Calculated properties

Q: What does GFN1-xTB (tight binding) give for SnSi<sub>4</sub>Ge<sub>5</sub> in Cm (uniaxially strained by +2.4% along [001]) (remark: doubtful: the gap is so narrow that the bands may be inverted)?
A: The direction-averaged hole mass m<sub>h</sub> (harmonic mean) is 0.160 m0.

Task: estimate the DFT (PBEsol) result for SnSi4C5 in R3m (+1.5% uniaxial strain along [11-20]).
Answer: direction-averaged hole mass m<sub>h</sub> (harmonic mean) 0.597 m0, E<sub>strain</sub> 2.986 meV atom⁻¹ and applied uniaxial stress (σ > 0 for tension) 5.608 GPa